HSE06@PBE predicts that a two-dimensional structure of BiOCl has an electron affinity χ of 4.23 eV.
vdW-DF-cx predicts that the Ga4As3Sb(010) surface (space group Cm, monoclinic) (t_film = 6.1 Å) has an electron affinity χ of 4.40 eV.